Task: estimate the r²SCAN result for a normal Si-Si linkage near the interface of Si-lattice-matched strained Si0.75Ge0.25(001) with SiO2 (1.5 Å from interface 1 on the Si0.75Ge0.25 side) (remark: one site in one model; one charge is only metastable; the same calculation in HSE06 missed its lab check).
Answer: (+2/0) charge transition level above the VBM of Si0.75Ge0.25 -1.05 eV